First-principles data

At the rev-vdW-DF2//r²SCAN+rVV10 level, the reaction O-H* + MoO2Cl2 → O-MoO2Cl* + HCl on monoclinic HfO<sub>2</sub>(001) (aminated, bridging NH<sub>2</sub>: 3.8 nm⁻², bridging OH: 3.8 nm⁻²) (1.06 nm² periodic slab model) (remark: not checked against measurements; the slab has a lower form) shows a ΔE<sub>r</sub> for non-interacting reactants going to non-interacting products of -0.54 eV.
According to transition-state theory on optB88-vdW//r²SCAN+rVV10, bis(cyclopentadienyl)ruthenium adsorbed on amorphous SiO<sub>2</sub> after drying, with exposed, strained Si and a free OH coverage of 1.4 per nm² (in-plane cell area 1.45 nm², pressure of the gas 10 Pa) (remark: not checked against measurements; one patch of a glass that a learned potential made; the slab has a lower form) has a log10 of the equilibrium fractional coverage by the intact molecule at 250 °C, ignoring reactions of -4.3.